When orthorhombic Ni₅Al₆(100) surface (Immm, No. 71) (NM calculation) is calculated with r²SCAN, the surface energy σ is 1.80 J/m2.
We ran r²SCAN on monoclinic Sn₇Ge₁₆TaO₄₈(001) surface (C2, No. 5) and found that its surface energy σ is 0.83 J/m2.
When the (10-14) surface of Bi10Te3 (R-3m) is calculated with r²SCAN, the surface energy σ is 0.35 J/m2.
We ran r²SCAN on rhombohedral LiNO₃(011̄8) surface (R3̄c, No. 167) and found that its surface energy σ is 0.30 J/m2.
We ran r2SCAN+rVV10 on triclinic NaZr₅Te₁₀(011̄) surface (P1̄, No. 2) (terminated at a different atomic plane) and found that its surface energy σ is 0.21 J/m2.
We ran r²SCAN on tetragonal Pd₅PbSb(100) surface (P4/mmm, No. 123) and found that its surface energy σ is 1.06 J/m2.
When tetragonal CaLa₂S₄(211) surface (I4̄2d, No. 122) is calculated with r²SCAN, the surface energy σ is 0.73 J/m2.
We ran r²SCAN on hexagonal Lu₃Ni₂Ga₄(112̄0) surface (P6̄, No. 174) (NM calculation) and found that its surface energy σ is 1.52 J/m2.
When the (131) surface of BaLaGa3O7 (Cmm2) is calculated with r²SCAN, the surface energy σ is 1.09 J/m2.
We ran r²SCAN on orthorhombic Mo₄N₃(010) surface (Imm2, No. 44) (remark: perhaps lowered by a distortion) and found that its surface energy σ is 1.00 J/m2.
We ran r2SCAN+rVV10 on the (100) surface of PaHfTc2 (Fm-3m) and found that its surface energy σ is 2.14 J/m2.
We ran r²SCAN on rhombohedral Th₂Ag₂Zn₁₅(0001) surface (R3̄m, No. 166) and found that its surface energy σ is 1.19 J/m2.